{"compound": "NpSbTe", "space_group": "P4/nmm", "method": "r2SCAN-L", "DOS within ~0.4 eV of E_F [states/eV per atom]": 0.696, "spin polarization P close to the Fermi level [%]": 68.83, "max. atomic spin moment m_s [μ_B]": 3.768}
{"compound": "TaVSi2As2", "space_group": "P4mm, #99", "method": "DFT (PBEsol)", "volume [Å³/atom]": 14.9}